DFT results

Ca4SSe3 in Cmmm (-2.4% biaxial strain in the (001) plane) was studied in PBEsol, where its energy relative to the unstrained structure equals 10.39 meV atom⁻¹ and its mean in-plane stress (negative in compression) equals -2.931 GPa.